When WIrCo2 (Amm2) is calculated with r2SCAN meta-GGA, the density of states N(E) averaged over approximately E_F ± 0.4 eV is 0.561 states/eV per atom, the spin polarization around the Fermi energy is -1.99 % and the maximum local spin moment is 1.237 Bohr magnetons.